Computed values

[r2SCAN meta-GGA] MgCd₂Zn₂Se₅ (space group #160), neutral selenium self-interstitial (Seᵢ), 40-atom supercell, elemental reference states: formation energy E_f = 1.59 eV
[DFT (PBEsol)] Y₈GeP₃Te₄ (space group #166), neutral yttrium vacancy (VY) (next to 1 Ge, 2 P and 3 Te), 32-atom supercell, elemental reference states (remark: doubtful): formation energy E_f = 3.72 eV
[DFT (PBEsol)] Hg3Zn4S7 (space group I-4m2), neutral S vacancy (site 3 of 4), 28-atom cell, from the pure elements: formation energy E_f = 1.93 eV
[optB86b-vdW] GeSi₂ (space group #194), neutral germanium self-interstitial (Geᵢ), 36-atom host supercell, Si-rich regime (remark: doubtful: it includes the strain energy of another functional's geometry): formation energy E_f = 2.94 eV
[DFT (PBEsol)] TiNb₂Ru₄Al (space group #166), neutral ruthenium vacancy (VRu) (next to 3 Al, 4 Nb and 1 Ti), 32-atom supercell, elemental reference states: formation energy E_f = 1.79 eV
[HSE06 hybrid DFT] HfNi₃Ge₂ (space group #194), neutral germanium antisite on the nickel site (GeNi) (11-fold site), 36-atom supercell, elemental reference states (remark: doubtful: it includes the strain energy of another functional's geometry): formation energy E_f = 1.45 eV
[HSE06 hybrid DFT] CdHg₂SeTe₂ (space group #8), neutral selenium vacancy (VSe), 36-atom supercell, elemental reference states (remark: doubtful: it includes the strain energy of another functional's geometry): formation energy E_f = 2.17 eV
[DFT (PBEsol)] NiAs-type AlP (space group P63/mmc), neutral P interstitial, 48-atom cell, P-rich: formation energy E_f = 2.07 eV
[r²SCAN+SOC] ordered Hf₀.₅Ti₁.₅C (space group #164), neutral titanium vacancy (VTi), 36-atom supercell, elemental reference states (remark: doubtful: it includes the strain energy of another functional's geometry): formation energy E_f = 4.47 eV
[HSE06 hybrid DFT] Ba4N2HBr (space group R-3m), neutral Ba vacancy (3-fold site), 32-atom cell, from the pure elements: formation energy E_f = 3.76 eV
[DFT (PBEsol)] BaRuIrGe₂ (space group #119), neutral ruthenium vacancy (VRu), 25-atom supercell, elemental reference states: formation energy E_f = 0.90 eV
[PET-MAD-S 1.6 (machine-learned potential)] Ba₂MgAg₃Sn₄ (space group #115), neutral nitrogen interstitial (Nᵢ), 30-atom supercell, elemental reference states: formation energy E_f = 0.60 eV